{"compound": "MnNi2Ga3", "space_group": "P4/mmm", "system": "on the lattice of MnNi2Al3", "method": "HSE06", "density of states within about 0.4 eV of the Fermi level [states/eV per atom]": 0.303, "largest spin moment on one atom [μB]": 3.885}
{"compound": "In3Al2As2Sb3", "space_group": "#8", "method": "HSE06", "theoretical smallest direct gap [eV]": 0.743}
{"compound": "PdIn2", "space_group": "Fm-3m", "method": "LDA+SOC", "theoretical band gap [eV]": 0.00}
{"compound": "AuHg4", "space_group": "#87", "method": "HSE06", "theoretical band gap [eV]": 0.00}
{"compound": "Cr3GaC2", "space_group": "P63/mmc", "system": "+1% uniaxial strain along [11-20], other dimensions held", "method": "PBEsol", "density of states within about 0.4 eV of the Fermi level [states/eV per atom]": 0.981, "spin polarisation near the Fermi level [%]": 6.05, "largest spin moment on one atom [μB]": 0.707, "energy relative to the unstrained cell [meV/atom]": 1.033, "uniaxial stress, positive in tension [GPa]": 3.250}
{"compound": "Co2CuIn2", "space_group": "I4/mmm", "method": "PBEsol", "volume [Å³/atom]": 14.6}
{"compound": "Mn2Rh3Ge", "space_group": "#164", "method": "PBEsol", "volume [Å³/atom]": 13.5}
{"compound": "B4NP2Sb", "space_group": "Pmm2", "method": "PET-MAD-S 1.6 (machine-learned potential)", "volume [Å³/atom]": 11.6}
{"compound": "Fe5Pb", "space_group": "#164", "system": "in the unit cell of Fe5Ge", "method": "r2SCAN", "mean distance to the nearest neighbour [Å]": 2.370, "mean distance from the Pb site to its 8 nearest neighbours [Å]": 2.555}
{"compound": "MgSi2O5", "space_group": "Cmcm", "method": "MACE-MPA-0 (machine-learned potential)", "remark": "without LO-TO splitting", "highest zone-center phonon [cm-1]": 885}
{"compound": "SrPtCuGa2", "space_group": "#129", "system": "(001) plane strained biaxially by +1.5%", "method": "OFR2", "remark": "doubtful", "density of states within about 0.2 eV of the Fermi level [states/eV per atom]": 0.471}
{"compound": "MgCd2Zn2O5", "space_group": "I-4m2", "system": "-0.8% biaxial strain in the (001) plane", "method": "r2SCAN", "strain normal to the (001) plane [%]": 1.184}
{"compound": "ZrMo3Se2Te6", "space_group": "P3m1", "method": "r2SCAN+rVV10", "density [g/cm³]": 7.020, "mean distance to the nearest neighbour [Å]": 2.705, "lattice constant a [Å]": 3.579, "lattice constant c [Å]": 27.78, "mean distance from the Zr site to its 6 nearest neighbours [Å]": 2.767}
{"compound": "vanadium monoxide", "space_group": "#166", "system": "relaxed from C2/m", "method": "PBEsol", "theoretical band gap [eV]": 0.00}
{"compound": "Co2AlPb2", "space_group": "P-3m1", "method": "r2SCAN", "bulk modulus [GPa]": 50}
{"compound": "Ta3W2Mo3", "space_group": "#71", "system": "+0.8% axial strain in the [010] direction", "method": "OFR2", "density of states within about 0.2 eV of the Fermi level [states/eV per atom]": 0.472}
{"compound": "ZnCdHg3S2Te3", "space_group": "Pm", "system": "+1% biaxial strain in the (001) plane", "method": "r2SCAN", "longest distance from S to its first shell of neighbours [Å]": 2.746, "strain normal to the (001) plane [%]": -0.755}
{"compound": "BeCd5Te6", "space_group": "#156", "method": "PBEsol", "formation energy [eV/atom]": -0.32}
{"compound": "PbZnS2", "space_group": "#156", "method": "HSE06@PBE", "theoretical band gap [eV]": 1.50}
{"compound": "Ag2Cu2O3", "space_group": "I41/amd", "system": "at 9 GPa", "method": "WC", "remark": "doubtful", "density of states within about 0.4 eV of the Fermi level [states/eV per atom]": 0.433, "largest spin moment on one atom [μB]": 0.074}
{"compound": "SnGeSSe3", "space_group": "#156", "system": "(0001) plane strained biaxially by +1.6%", "method": "HSE06+D3", "theoretical smallest direct gap [eV]": 1.138, "energy relative to the unstrained cell [meV/atom]": 5.410, "mean in-plane stress, positive in tension [GPa]": 2.213}
{"compound": "N-niobium(V) oxide", "space_group": "#12", "measured": "Nb2O5 (phase not stated): band gap 3.4 eV (n-type)", "method": "HSE06", "theoretical band gap [eV]": 3.20}
{"compound": "Co3AgCu2", "space_group": "#156", "method": "MACE-MPA-0 (machine-learned potential)", "volume [Å³/atom]": 12.6}
{"compound": "Ta2Se3", "space_group": "#11", "system": "(100) plane strained biaxially by +0.75%", "method": "PBEsol", "volume [Å³/atom]": 19.5}
{"compound": "Ca3FeN3", "space_group": "#63", "method": "PBEsol", "density of states within about 0.4 eV of the Fermi level [states/eV per atom]": 0.454, "spin polarisation near the Fermi level [%]": 2.22}
{"compound": "Sr2SiGeH12", "space_group": "#166", "system": "(0001) plane strained biaxially by +2.4%", "method": "HSE06", "lattice constant a [Å]": 6.841, "lattice constant c [Å]": 12.46, "density [g/cm³]": 2.842, "mean distance to the nearest neighbour [Å]": 1.746, "shortest distance from Si to its first shell of neighbours [Å]": 1.599, "longest distance from Si to its first shell of neighbours [Å]": 1.599}
{"compound": "V5ReRu4", "space_group": "P4/mmm", "method": "r2SCAN+rVV10", "density of states within about 0.2 eV of the Fermi level [states/eV per atom]": 1.318}
{"compound": "ZrSnSi2O8", "space_group": "#82", "method": "r2SCAN", "median energy of the optical transitions [eV]": 10.30}
{"compound": "Cd2Hg2Te3S", "space_group": "#1", "system": "-1% axial strain in the [001] direction", "method": "mBEEF", "volume [Å³/atom]": 32.6}
{"compound": "AgMnSe2", "space_group": "R3m", "method": "SevenNet-l3i5 (machine-learned potential)", "lowest optical phonon at the zone centre (negative if imaginary) [cm⁻¹]": 48.31}
{"compound": "Hf2NbAl", "space_group": "Cmcm", "method": "r2SCAN", "lattice constant a [Å]": 6.356, "lattice constant b [Å]": 9.934, "lattice constant c [Å]": 4.889, "density [g/cm³]": 10.26, "mean distance to the nearest neighbour [Å]": 2.887}
{"compound": "Zr8Cu2GaPd", "space_group": "P422", "method": "PBEsol", "volume [Å³/atom]": 19.0}